First-principles data

compound & system & functional & remark & result \\
\hline
β-Si3N4(0001) (6.0 OH/nm², 6.0 NH/nm²) & Hf atom (in C11H24HfN3; bonded to 3 N and 5 C, and to O of the surface) of reacted HfCp(NMe2)3 (turned into C11H24HfN3 (with H from the slab, on O)), coverage 0.67 per nm² & r²SCAN+rVV10 & the surface is metastable, as it has a lower form; other products may be lower & minimum Hf–N bond length 2.03 Å; longest Hf–N bond 2.40 Å; minimum Hf–C bond length 2.52 Å; longest Hf–C bond 2.55 Å; bond length between adsorbate Hf and surface O 2.22 Å; height h above the top non-H atom of the adsorbate-free slab 2.3 Å \\
bare rutile-phase SnO2 (110) substrate & Hf atom (in C9H17HfN2; bonded to 2 N and 5 C, and to O of the surface) of reacted HfCp(NMe2)3 (split into C9H17HfN2 (on O) and C2H6N (on Sn)), coverage 0.78 per nm² & r²SCAN+rVV10 & other products may be lower & minimum Hf–N bond length 2.04 Å; longest Hf–N bond 2.12 Å; minimum Hf–C bond length 2.47 Å; longest Hf–C bond 2.54 Å; bond length between adsorbate Hf and surface O 2.08 Å; height h above the top non-H atom of the adsorbate-free slab 2.2 Å \\
Mo(110) surface with a 1/2 ML (2×1) oxygen overlayer in threefold sites & Hf atom (in C9H24HfN3; bonded to 3 N, and to 2 O of the surface) of reacted Hf(NEtMe)4 (split into C9H24HfN3 (on Mo and O) and C3H8N (on Mo)), coverage 0.55 per nm² & r²SCAN+rVV10 & other products may be lower & minimum Hf–N bond length 2.03 Å; longest Hf–N bond 2.18 Å; shortest Hf–O bond length to the surface 2.08 Å; longest adsorbate–surface Hf–O bond 2.23 Å; height h above the top non-H atom of the adsorbate-free slab 1.8 Å \\